CsPt3CdIn4 [P-4m2, #115] | r²SCAN+rVV10 | magnetization M: 0.00 μ_B/atom